Crystal & System & Method & Remark & E$_{ads}$ of the molecule (negative = bound) [eV] \\
\hline
amorphous SiO$_{2}$ with 4.1 OH/nm² & tetrakis(dimethylamido)hafnium adsorbed on a full inhibitor layer of bis(dimethylamino)dimethylsilane (bound by SiMe2(NMe2)2 + H* → SiC4H12N* + C2H7N; 2.1 per nm²), slab cell with a surface area of 1.45 nm² & rev-vdW-DF2//r2SCAN+rVV10 & not checked against measurements; one patch of a glass that a learned potential made; the slab has a lower form & -0.63 \\